DFT results

Compound & Space group & System & Method & Remark & Result & experiment \\
\hline
an isolated pair of neutral Cr and Hf atoms & - & lowest electronic state found, relative to the separate atoms & scalar-relativistic MP2 & not checked against measurements & potential energy of interaction with the atoms 0.35 Å apart 6363.8 eV; potential energy of interaction with the atoms 0.4 Å apart 4312.0 eV; potential energy of interaction with the atoms 0.45 Å apart 2986.5 eV; potential energy of interaction with the atoms 0.5 Å apart 2123.5 eV; potential energy of interaction with the atoms 0.6 Å apart 1140.8 eV; potential energy of interaction with the atoms 0.7 Å apart 631.1 eV & - \\
hexagonal Ru2B3 & No. 194 & - & r2SCAN & - & cell parameter a 2.909 angstrom; c-axis lattice parameter 12.7621 angstrom & a = 2.904, c = 12.812 Å (W2B5 type, arc-melted, X-ray powder diffraction) \\
a-In–Ga–Zn–O with cation ratio In:Ga:Zn = 1:1:4 & - & O atom (bonded to 1 Ga and 3 Zn at 1.86 to 2.14 Å), defect-free, quenched sample 3 & r2SCAN with semicore states & such values missed their lab check; a learned potential made the glass & ¹⁷O NMR quadrupolar coupling parameter C_Q -2.45 MHz & - \\
freestanding Hf0.5Zr0.5O2 membrane with (101) faces and 8 cation layers, derived from the polar oIII polymorph (Pca2_1) & - & polar axis c, Hf and Zr in alternate planes, at -3% biaxial strain, with 1 × (OH⁻ added on the positive face and H⁺ added on the negative face) per 35 Å² cell & r2SCAN+rVV10 & not checked against measurements & effective coordination number in cation layer 1, counted from the positively polarized surface 5.2; effective coordination number in cation layer 2, counted from the positively polarized surface 6.8; effective coordination number in cation layer 3, counted from the positively polarized surface 6.8; effective coordination number in cation layer 4, counted from the positively polarized surface 6.7; effective coordination number in cation layer 5, counted from the positively polarized surface 6.7; effective coordination number in cation layer 6, counted from the positively polarized surface 6.8 & - \\
non-crystalline Al2O3 & - & reaction Al-O + H2 → Al-H + H-O of one molecule with one Al-O bond, at one 1.78 Å bond picked as typical, with the attacked Al bonded to 5 O, and the leaving O to 3 Al at angles of 129° and 136° to the bond & r2SCAN+rVV10 & not checked against measurements; a learned potential made the glass; the search is unsure in glasses with a metal & pre-reaction complex (PRC) formation energy from the free gas molecule and the empty glass host 0.27 eV & - \\
free pair of neutral sulfur and palladium atoms & - & lowest electronic state found, the interaction energy over the bare nuclei's repulsion & scalar-relativistic r2SCAN & not checked against measurements & φ(r = 0.6 Å) 0.0435; φ(r = 0.7 Å) 0.0308; φ(r = 0.8 Å) 0.0214; φ(r = 0.9 Å) 0.0143; φ(r = 1 Å) 0.00954; φ(r = 1.1 Å) 0.00635 & - \\
hexagonal Ti & No. 194 & random distribution of interstitial oxygen, 12.0 per 100 lattice sites & LDA on PBEsol geometries & - & DOS at EF 0.86 states/(eV atom) & - \\
hydroxylated m-HfO2(-111) with 2.3 terminal OH, 2.3 bridging OH and 2.3 adsorbed H2O per nm² & - & band of the Hf-O stretch of OH bonded to Hf (3 modes per cell), 1.3 nm² cell & r2SCAN+rVV10 & such values missed their lab check in r2SCAN+rVV10; less sure, as it couples to atoms that were held & lowest harmonic frequency in the band 481 cm-1; harmonic vibrational frequency of the band's highest mode 488 cm-1 & - \\
bare, unpassivated NiSi(010) (space group No. 62, Pnma setting, b shortest) & - & C atom (in C2H5Zn; bonded to 3 H and C) of reacted ZnEt2 (split into C2H5Zn (on Ni and Si) and C2H5 (on Si)), coverage 0.44 per nm² & RPBE ΔSCF on r2SCAN+rVV10 geometries & not checked against measurements; the thin slab distorts; the surface is metastable, as it has a lower form; other products may be lower & ΔBE (C 1s, adsorbate-free surface WF added) vs. C bonded to 3 H and C in DEZn gas -1.52 eV & - \\
Σ33 (554)[1-10] symmetric tilt grain boundary in fcc Al & - & - & PBEsol + Landauer transport & the same calculation in r2SCAN missed its lab check & resistance-area product 0.261 fΩ m²; electron reflection coefficient R (mean) 27.7 %; area-normalized Landauer conductance 1.062 ×10¹⁵ S/m² & - \\
the aqueous cleavage of the Sn-O bond of Sn(CH3)(OH)2-OSn(OH)2CH3 (a cluster model of a tin-oxo resist) by H3PO4 & - & 3 further explicit waters, etchant at 1 mol/L, a path on which the metal first binds the new group & B3LYP-D4/C-PCM & this method missed its lab check; the metal has fewer neighbors than in many solids, so may react far more easily than its film; the metal may hold too few waters; ωB97M-V's barriers on metals are below measured ones; forms with a further bridge, which can be much lower, were left out & Gibbs free energy at 25 °C of the upper point relative to the lower point (points taken from the ωB97M-V barrier) 27.0 kJ mol⁻¹ & - \\
the reaction CH3N(CH3)CHCHN(CH3)CH3* → CH3N(CH2)CHCHN(CH3)CH3* + H* on Ni-terminated δ-Ni2Si(100) (axes b < a < c) & - & - & RPBE//rev-vdW-DF2 & - & ETS − EIS, with the adsorbed reactant as initial state 0.80 eV; TS energy vs. gas-phase reactant 0.11 eV & - \\
free pair of neutral manganese and cesium atoms & - & lowest electronic state found, relative to the separate atoms & scalar-relativistic CCSD(T) & not checked against measurements; less sure, as one determinant describes the pair poorly & potential energy of interaction with the atoms 1.6 Å apart 16.06 eV; potential energy of interaction with the atoms 1.8 Å apart 8.329 eV; potential energy of interaction with the atoms 2 Å apart 4.755 eV; potential energy of interaction with the atoms 2.2 Å apart 3.028 eV; potential energy of interaction with the atoms 2.4 Å apart 2.107 eV; potential energy of interaction with the atoms 2.6 Å apart 1.524 eV & - \\
the aqueous cleavage of the Si-O bond of C6H18O3Si3 (SMILES C[Si]1(C)O[Si](C)(C)[O:2][Si:1](C)(C)O1, between its mapped atoms) by OH⁻ & - & 3 further explicit waters, etchant at 1 mol/L, associative path & ωB97M-V/SMD//B3LYP-D4 & this method missed its lab check & electronic energy of the pre-reaction complex with respect to the separated reactants -37.4 kJ mol⁻¹; electronic energy of the Si–O bond-forming first transition state with respect to the separated reactants -3.7 kJ mol⁻¹; electronic energy ΔE of the addition intermediate referenced to the free reactants -21.6 kJ mol⁻¹; Eel(TS2, Si–O cleavage) − Eel(separated reactants) -9.9 kJ mol⁻¹; electronic energy ΔE of the product complex referenced to the free reactants -68.7 kJ mol⁻¹ & - \\
one Cu atom adsorbed on two epitaxial Cu monolayers constrained to the in-plane lattice of their Co(0001) substrate & - & - & RPBE & the added element's arrangement is assumed & shortest interatomic distance to Cu at the top of the lowest hopping barrier 2.37 angstrom; height above the topmost atom of the clean surface at the saddle point of the lowest-barrier hop 1.90 angstrom; Bader charge at the saddle point of the lowest-barrier hop 0.05 e; absolute Hirshfeld spin moment of the adatom at the saddle point of the easiest hop 0.03 Bohr magnetons & - \\
gas-phase dissociation Hnacnac → CH3NHCCHC(CH3)NCH3 + CH3 & - & parent molecule: N,N'-dimethyl-2,4-pentanediimine (enamine) & ωB97M-V//ωB97X-D3(BJ) & not checked against measurements & bond strength (BDE, 0 K) 4.31 eV & - \\
bare Cu(111) slab & - & Mo atom (in Cl3MoO; bonded to O and 3 Cl, and to 3 Cu of the surface) of reacted MoOCl4 (split into Cl3MoO (on Cu) and Cl (on Cu)), coverage 1.14 per nm² & r2SCAN ΔSCF on r2SCAN+rVV10 geometries & its lab check passed, but had no case like this; its calibration, in a metal, may not carry over; other products may be lower; less sure for a transition metal in a compound & Mo 3d5/2 core-level binding energy relative to EF (calibrated against one experimental peak) 229.01 eV & - \\
p(2×2) buckled-dimer reconstruction of clean Si(100) & - & gain peak (mostly the antisymmetric deformation of CH3 bonded to Si) in the infrared difference spectrum (after less before, reacting groups only, field normal to the surface, 20 cm-1 line width) of the step SiMe3Cl → SiMe3* + Cl*, 1.2 nm² cell & r2SCAN+rVV10 & not checked against measurements; this method's intensities are noisy on Si and Ge, and weak ones by twofold or more; the product may have lower forms & IR band strength gained per cell, quoted for a single line with the same peak height 2.2 km/mol & - \\
orthorhombic Ga & No. 63 & axes a < c < b & r2SCAN + Boltzmann transport with electron-phonon scattering & the lattice has imaginary phonons at 295 K in one or more functionals & ρph along the a axis at 295 K 12.0 micro-ohm cm; ρph along the b axis at 295 K 10.1 micro-ohm cm; phonon-limited electrical resistivity along c at 295 K 7.83 micro-ohm cm; resistivity due to phonon scattering at T = 295 K (1/σ_avg, with σ averaged over directions) 9.68 micro-ohm cm; EMFP at 295 K (ρλ product / phonon-limited resistivity) 7.42 nm & - \\
Ta(NMe2)5 adsorbed on dried amorphous SiO2, with strained, exposed Si and 1.4 free OH per nm² & - & coverage 0.69 per nm², intact & r2SCAN+rVV10 & one small patch, and a learned potential made the glass; the surface is metastable, as it has a lower form; at best metastable, as a reacted form is lower in r2SCAN+rVV10 & total Bader charge summed over the adsorbate atoms, net of nuclear charge 0.06 e; ΔE_vac on adsorption -1.71 eV & - \\
the gas-phase dissociation SeCl(NH2)⁺ → SeCl + NH2⁺ & - & - & ωB97M-V//ωB97X-D3(BJ) & not checked against measurements & E_diss at 0 K 4.98 eV & - \\
regular network O atom close to the interface of amorphous HfO2 on amorphous InGa3Zn2O8 & - & 3.4 Å into the amorphous HfO2 from interface 1, total charge +1, reaction: O-H → H on another O, sought towards the channel's middle & HSE06 & one path at one site in one model; an end point may not be fully relaxed; may include a change elsewhere in the stack; the path dips below its end; not checked against measurements & activation energy for the reverse reaction, Ea,r 0.79 eV; energy change of the reaction (products minus reactants) -0.17 eV & - \\
cleavage of the Si(NCO)–F bond in gas-phase SiF(NCO) & - & - & r2SCAN-D4//ωB97X-D3(BJ) & not checked against measurements & bond strength (BDE, 0 K) 6.22 eV & - \\
amorphous In2O3 (a-In2O3) & - & O atom (bonded to 3 In at 2.07 to 2.13 Å), defect-free, quenched sample 1 & r2SCAN & such values missed their lab check; a learned potential made the glass & ¹⁷O NMR quadrupolar coupling parameter C_Q 3.90 MHz; η (EFG) 0.53 & - \\
the reaction CH2NH* → CHNH* + H* on Si-terminated C49-TiSi2(021) (axes a < c < b) & - & - & harmonic transition-state theory on RPBE//rev-vdW-DF2 & - & log10 of the backward rate constant in site⁻¹ s⁻¹ at 300 °C and unit coverages 5.8; log10 of the reaction probability per gas-surface collision at 300 °C -2.6 & - \\
gas-phase reaction Rh(Me-amd)(cod) + NH3 → Rh(NH2)(cod) + HMe-amd & - & Me-amd: N,N'-dimethylacetamidinato, cod: 1,5-cyclooctadiene & PBE0-D3(BJ) & not checked against measurements & reaction enthalpy at 298 K 134.1 kJ mol⁻¹; ΔS_rxn at 298 K and 1 bar 44 J/(mol K) & - \\
gas-phase protolysis Pt(CH3)3Cp + CH3OH → Pt(CH3O)(CH3)2Cp + CH4 & - & - & PW6B95-D3(BJ)//ωB97X-D3(BJ) & the same calculation in ωB97M-V missed its lab check on activation energies & ΔH‡(298 K) relative to separated reactants on the singlet surface 184.1 kJ mol⁻¹ & - \\
CH3CH2OH adsorbed on (0001)-oriented ruthenium after prior adsorption of 1.9 C₅H₅ groups per nm² & - & 1.59 nm² cell & optB88-vdW//rev-vdW-DF2 & the same calculation in rev-vdW-DF2 missed its lab check on clean surfaces & adsorption energy E_ads (negative = bound) -0.75 eV & - \\
lanthanum-doped wurtzite AlN (16.7% of cation sites) with dopants filling consecutive basal planes in turn & - & stress-free, Al40La8N48 cell, uniform polarization reversal through the layered hexagonal structure & r2SCAN+rVV10 & - & mean distance moved by the anions relative to the cations 1.283 angstrom; effective charge of an anion over its travel -2.80 e & - \\
Al7BN8 & Cm & interstitial As, an ordered alloy, with the pure elements as reservoirs & rev-vdW-DF2 with HSE06 band edges & a lower state may be missing; not checked against measurements & formation energy with the Fermi level at midgap 5.71 eV; ground-state defect charge for EF − EV = Eg/2 1 e & - \\
bare RuAl(110) surface & - & C atom (in C10H9Ru; bonded to 2 C and Ru, and to Ru of the surface) of reacted RuCp2 (split into C10H9Ru (on Al and Ru) and H (on Ru)), coverage 1.00 per nm² & PBEsol ΔSCF on r2SCAN+rVV10 geometries & not checked against measurements; other products may be lower & C 1s XPS chemical shift vs. C bonded to H, 2 C and Ru in RuCp2 vapor with the work function of the adsorbate-free surface added -0.79 eV & - \\
reaction Mo((CH3)3CN)* → MoN* + CH3C(CH3)CH3* on Mo/N-terminated β-Mo2N(001) & - & - & rev-vdW-DF2 & this method missed its lab check; the program warned about an electronic state; the barrier may be too low, as DFT didn't follow the whole path & ETS − EIS, with the adsorbed reactant as initial state 1.56 eV & - \\